DFT results

With r2SCAN+rVV10, we obtain for Ba7Bi8O24 (R32) a width of the clear window above the lowest plasmon of 0.61 eV, a width of the hyperbolic range of photon energy of 0.00 eV, a chroma C* of 20, a lightness L* of 33, a redness a* of -10 and a yellowness b* of -18.
With r2SCAN+rVV10, we obtain for trigonal In7Se2S7 (P3m1) a width of the clear window above the lowest plasmon of 1.59 eV, a width of the hyperbolic range of photon energy of 0.59 eV, a chroma C* of 9, a lightness L* of 54, a redness a* of 0.00 and a yellowness b* of -9.
Calculations on rhombohedral TaW3O9F3 (R32) with DFT (r2SCAN) yield a width of the clear window above the lowest plasmon of 0.08 eV, a width of the hyperbolic range of photon energy of 0.00 eV, a chroma C* of 20, a lightness L* of 41, a redness a* of 4 and a yellowness b* of 20.
With DFT (r2SCAN), we obtain for orthorhombic Rb2Nb3W3O14F4 (Pmm2) a width of the clear window above the lowest plasmon of 2.02 eV, a width of the hyperbolic range of photon energy of 0.40 eV, a chroma C* of 23, a lightness L* of 42, a redness a* of 3 and a yellowness b* of 23.
With DFT (r2SCAN), we obtain for KCa3Nb4O12 (Im-3) a width of the clear window above the lowest plasmon of 2.62 eV, a width of the hyperbolic range of photon energy of 0.00 eV, a chroma C* of 56, a lightness L* of 25, a redness a* of 56 and a yellowness b* of -4.
With DFT (r2SCAN), we obtain for CaLaCu2O4 (I4/mmm) a width of the clear window above the lowest plasmon of 0.32 eV, a width of the hyperbolic range of photon energy of 1.16 eV, a chroma C* of 14, a lightness L* of 44, a redness a* of -13 and a yellowness b* of -3.
Calculations on trigonal In2SnSe3 (P-3m1) with r2SCAN+rVV10 yield a width of the clear window above the lowest plasmon of 0.00 eV, a width of the hyperbolic range of photon energy of 0.00 eV, a chroma C* of 10, a lightness L* of 71, a redness a* of -4 and a yellowness b* of -9.
Calculations on O3-NaTiO2 with DFT (r2SCAN) yield a width of the clear window above the lowest plasmon of 3.05 eV, a chroma C* of 36, a lightness L* of 32, a redness a* of 36, a yellowness b* of -3 and a least plasma energy over polarisations of 0.03 eV.
With DFT (r2SCAN), we obtain for CuC5O2N2H3Br (Pmc21) a width of the clear window above the lowest plasmon of 1.96 eV, a width of the hyperbolic range of photon energy of 0.66 eV, a chroma C* of 3, a lightness L* of 40, a redness a* of 1 and a yellowness b* of 3.
With DFT (r2SCAN), we obtain for Ti6Ge2N9 (P-3m1) a width of the clear window above the lowest plasmon of 0.00 eV, a width of the hyperbolic range of photon energy of 0.19 eV, a chroma C* of 32, a lightness L* of 48, a redness a* of 32 and a yellowness b* of -2.
Calculations on LiMg3Pd3GeSb2 (Imm2) with r2SCAN+rVV10 yield a width of the clear window above the lowest plasmon of 0.00 eV, a width of the hyperbolic range of photon energy of 0.00 eV, a chroma C* of 39, a lightness L* of 50, a redness a* of 32 and a yellowness b* of -22.
Calculations on Sc3S4 (C2/m) with DFT (r2SCAN) yield a width of the clear window above the lowest plasmon of 1.23 eV, a width of the hyperbolic range of photon energy of 0.02 eV, a chroma C* of 16, a lightness L* of 47, a redness a* of -1 and a yellowness b* of -16.